We ran r²SCAN+rVV10 on a (101)-oriented orthorhombic K2NaAlP2 surface (Ibam) (top layer P, then K2NaAl, from the bulk band edges) and found that its CBM depth below vacuum is 1.4 eV.
We ran r²SCAN on a (001)-oriented stannite Cu2HgGeS4 surface (top layer a half-occupied layer of Cu, then 2 S, from the bulk band edges) and found that its CBM depth below vacuum is 4.6 eV.